Calculated properties

| Formula | System | Theory | Remark | Result |
|---|---|---|---|---|
| amorphous Ga-Zn oxide (Ga:Zn = 1:5) | Zn atom (neighbours O at 1.89, 1.98, 1.99 and 2.14 Å; H at 1.71 Å; nearest metal Zn at 2.77 Å; 1.71 Å from the defect) at interstitial H (charge 0; as H on metal; nearest metals Zn at 1.7 Å, Zn at 1.7 Å, Zn at 2.4 Å, Ga at 3.0 Å and Ga at 3.3 Å) | HSE06 on r2SCAN geometries | a learned potential made the glass; this form is never the stable one in HSE06 | s-projected atomic spin population (PAW sphere) -0.013 electrons; p-electron spin moment of the atom within its PAW sphere -0.012 electrons; l = 2 spin population in the atom's PAW augmentation sphere 0.093 electrons |
| amorphous multicomponent oxide with In, Ga and Zn cations in a mole ratio of 1:2:1 | In atom (neighbours O at 2.07, 2.09, 2.12 and 2.23 Å; nearest metal Ga at 2.87 Å; 1.93 Å from the defect) at an O vacancy (charge +1; the missing O was bonded to 1 In, 2 Ga and 1 Zn; nearest metals Ga at 1.8 Å, In at 1.9 Å, Ga at 2.1 Å, Zn at 2.5 Å and Zn at 3.5 Å) | HSE06 on r2SCAN geometries | a learned potential made the glass; this form is never the stable one in HSE06 | s-projected atomic spin population (PAW sphere) 0.048 electrons; p-electron spin moment of the atom within its PAW sphere 0.069 electrons; l = 2 spin population in the atom's PAW augmentation sphere 0.017 electrons |
| non-crystalline InGaZnO<sub>4</sub> formed by cooling at 3 kelvin per picosecond | In atom (neighbours O at 2.10, 2.16, 2.19, 2.25, 2.25 and 2.43 Å; nearest metal In at 3.10 Å; 2.49 Å from the defect) at interstitial H (charge 0; as H on metal; nearest metals Zn at 1.8 Å, Zn at 1.9 Å, In at 2.5 Å, Ga at 2.8 Å and Zn at 3.4 Å) | HSE06 on r2SCAN geometries | a learned potential made the glass; the structure isn't a minimum in HSE06; this form is never the stable one in HSE06 | s-projected atomic spin population (PAW sphere) -0.004 electrons; p-electron spin moment of the atom within its PAW sphere -0.004 electrons; l = 2 spin population in the atom's PAW augmentation sphere 0.000 electrons |
| non-crystalline Ga-Zn oxide of metal composition Ga:Zn = 5:1 | H atom (neighbours Ga at 2.04 Å (which has 4 O), Ga at 2.14 Å (4 O); nearest O at 2.00 and 2.09 Å) with the most spin in its sphere at interstitial H (charge 0; as H on metal; nearest metals Ga at 2.0 Å, Ga at 2.1 Å, Ga at 2.3 Å, Ga at 2.5 Å and Ga at 3.0 Å) | LAK on r2SCAN geometries | a learned potential made the glass; this form is never the stable one in HSE06 | s-projected atomic spin population (PAW sphere) 0.291 electrons |
| non-crystalline Ga-Zn oxide of metal composition Ga:Zn = 1:1 | Ga atom (neighbours O at 1.81, 1.84, 1.84 and 1.85 Å; nearest metal Ga at 2.97 Å; 3.82 Å from the defect) at an O vacancy (charge +1; the missing O was bonded to 2 Ga and 1 Zn; nearest metals Ga at 1.8 Å, Ga at 1.9 Å, Zn at 2.6 Å, Ga at 3.5 Å and Ga at 3.8 Å) | HSE06 on r2SCAN geometries | a learned potential made the glass; this form is never the stable one in HSE06 | s-projected atomic spin population (PAW sphere) -0.001 electrons; p-electron spin moment of the atom within its PAW sphere -0.002 electrons; l = 2 spin population in the atom's PAW augmentation sphere 0.002 electrons |
| non-crystalline In-Ga oxide of metal composition In:Ga = 1:2 | In atom (neighbours O at 2.10, 2.16, 2.18, 2.21, 2.23 and 2.45 Å; nearest metal Ga at 3.18 Å; 4.3 Å from the defect) at an O vacancy (charge +1; the missing O was bonded to 1 In and 2 Ga; nearest metals Ga at 1.8 Å, Ga at 2.0 Å, In at 2.3 Å, In at 3.3 Å and Ga at 3.5 Å) | r2SCAN meta-GGA | a learned potential made the glass; it may ionize in a larger cell; this form is never the stable one in HSE06 | s-projected atomic spin population (PAW sphere) 0.005 electrons; p-electron spin moment of the atom within its PAW sphere 0.002 electrons; l = 2 spin population in the atom's PAW augmentation sphere 0.001 electrons |
| amorphous In-Ga-Zn oxide (In:Ga:Zn = 1:3:2) | O atom (neighbours Ga at 1.80 Å (which has 3 O), Zn at 1.95 Å (5 O), Zn at 1.99 Å (4 O); 2.61 Å from the defect) at an O vacancy holding one H (charge 0; as H on metal; the missing O was bonded to 1 In and 3 Ga; nearest metals Ga at 1.7 Å, In at 2.2 Å, Ga at 2.3 Å, Ga at 2.4 Å and Ga at 3.0 Å) | r2SCAN meta-GGA | a learned potential made the glass; this form is never the stable one in HSE06 | s-projected atomic spin population (PAW sphere) 0.001 electrons; p-electron spin moment of the atom within its PAW sphere 0.042 electrons |
| non-crystalline Ga<sub>2</sub>O<sub>3</sub> | O atom (neighbours Ga at 1.86 Å (which has 3 O), Ga at 1.88 Å (5 O), Ga at 1.91 Å (4 O); 2.6 Å from the defect) at an O vacancy holding one H (charge 0; as H on metal; the missing O was bonded to 3 Ga; nearest metals Ga at 1.9 Å, Ga at 2.0 Å, Ga at 3.0 Å, Ga at 3.0 Å and Ga at 3.0 Å) | LAK on r2SCAN geometries | a learned potential made the glass; this form is never the stable one in HSE06 | s-projected atomic spin population (PAW sphere) 0.011 electrons; p-electron spin moment of the atom within its PAW sphere 0.059 electrons |
| non-crystalline In-Zn oxide of metal composition In:Zn = 1:2 | In atom (neighbours O at 2.08, 2.14, 2.14, 2.18 and 2.24 Å; nearest metal Zn at 2.93 Å; 7.38 Å from the defect) at an O vacancy (charge +1; the missing O was bonded to 1 In and 3 Zn; nearest metals In at 2.2 Å, Zn at 2.4 Å, Zn at 2.5 Å, Zn at 2.6 Å and Zn at 3.3 Å) | LAK on r2SCAN geometries | a learned potential made the glass; the structure isn't a minimum in HSE06; it may ionize in a larger cell; this form is never the stable one in HSE06 | s-projected atomic spin population (PAW sphere) 0.000 electrons; p-electron spin moment of the atom within its PAW sphere 0.000 electrons; l = 2 spin population in the atom's PAW augmentation sphere 0.000 electrons |
| amorphous multicomponent oxide with In, Ga and Zn cations in a mole ratio of 2:1:1 | O atom (neighbours Ga at 1.84 Å (which has 3 O), In at 2.21 Å (6 O), In at 2.23 Å (5 O); 2.9 Å from the defect) at an O vacancy (charge +1; the missing O was bonded to 1 In, 1 Ga and 1 Zn; nearest metals Ga at 1.6 Å, In at 2.3 Å, Zn at 2.6 Å, Ga at 3.4 Å and Zn at 3.5 Å) | r2SCAN meta-GGA | a learned potential made the glass; this form is never the stable one in HSE06 | s-projected atomic spin population (PAW sphere) 0.004 electrons; p-electron spin moment of the atom within its PAW sphere 0.055 electrons |
| amorphous In-Ga-Zn oxide (In:Ga:Zn = 1:1:4) | O atom (neighbours Ga at 1.83 Å (which has 4 O), Ga at 1.85 Å (3 O), Zn at 1.97 Å (4 O); 2.92 Å from the defect) at an O vacancy (charge +1; the missing O was bonded to 1 In, 1 Ga and 2 Zn; nearest metals Ga at 1.8 Å, Zn at 2.0 Å, In at 2.5 Å, Zn at 2.6 Å and Ga at 3.2 Å) | r2SCAN meta-GGA | a learned potential made the glass; this form is never the stable one in HSE06 | s-projected atomic spin population (PAW sphere) 0.003 electrons; p-electron spin moment of the atom within its PAW sphere 0.057 electrons |
| non-crystalline Ga-Zn oxide of metal composition Ga:Zn = 2:1 | O atom (neighbours Ga at 1.82 Å (which has 3 O), Zn at 1.96 Å (4 O), Zn at 2.15 Å (4 O), Zn at 2.26 Å (4 O); 2.37 Å from the defect) at an O vacancy (charge +1; the missing O was bonded to 2 Ga and 1 Zn; nearest metals Ga at 1.7 Å, Ga at 1.8 Å, Zn at 2.2 Å, Zn at 3.0 Å and Ga at 3.0 Å) | LAK on r2SCAN geometries | a learned potential made the glass; this form is never the stable one in HSE06 | s-projected atomic spin population (PAW sphere) 0.004 electrons; p-electron spin moment of the atom within its PAW sphere 0.055 electrons |